{"formula": "Sr3Ce2ThP6", "sg": "C2/m", "xc": "HSE", "calculated min. direct gap [eV]": 1.36, "calculated fundamental gap including spin–orbit effects [eV]": 1.08, "calculated SOC-corrected minimum direct gap [eV]": 1.26}
{"formula": "HfFePt2", "sg": "I4/mmm, No. 139", "xc": "r²SCAN", "E_f [eV/atom]": -0.83}
{"formula": "BaAg2F8", "sg": "I422, No. 97", "xc": "r²SCAN", "E_f [eV/atom]": -2.05}
{"formula": "NaLi2NpI6", "sg": "R3, No. 146", "xc": "HSE", "calculated band-gap energy [eV]": 3.49}
{"formula": "Rb2FeBr4", "sg": "P-1", "xc": "r2SCAN+U+rVV10", "first-neighbor distance r(Fe–Br) [angstrom]": 2.43, "first-neighbor distance r(Rb–Br) [angstrom]": 3.38}
{"formula": "Sr3Zn7Ga4", "sg": "C2/m, No. 12", "xc": "r²SCAN", "DOS(E_F) [per eV per atom]": 0.33}
{"formula": "ZnGaAlTe4", "sg": "I-4, No. 82", "xc": "r2SCAN+rVV10 shifted to the HSE06 gap", "calculated absorption onset energy minus bandgap [eV]": 0.67, "photon energy at which the direct absorption coefficient reaches 10 μm⁻¹ [eV]": 2.82, "optical absorption coefficient for vertical transitions at a wavelength of 589 nm [per μm]": 0.00, "maximum theoretical PV efficiency for a 0.5-micrometer-thick absorber (direct absorption only) [%]": 7.8}
{"formula": "PmMnO3", "sg": "Pnma, No. 62", "xc": "r2SCAN+U", "spin splitting between the valence band edges [eV]": 1.75, "onset of opposite-spin states above the bottom of the conduction band [eV]": 2.02}
{"formula": "YSc3Mg2", "sg": "P4/mmm, No. 123", "xc": "r²SCAN", "magnetic moment [μB per atom]": 0.00}
{"formula": "SrHf4(PO4)6", "sg": "R-3, No. 148", "xc": "r²SCAN", "splitting of the top two valence bands [eV]": 0.00}
{"formula": "Si(CN2)2", "sg": "Pn-3m, No. 224", "xc": "r²SCAN", "average volume of silicon atoms by Bader partitioning [Å³]": 2.9, "average volume of carbon atoms by Bader partitioning [Å³]": 6.3, "average volume of nitrogen atoms by Bader partitioning [Å³]": 20.8}
{"formula": "PdAu3Zn4", "sg": "Pmma, No. 51", "xc": "r²SCAN", "Re(ε) at 633 nm": -15, "absorptive part ε_2 of the complex permittivity for 633 nm light": 3.5}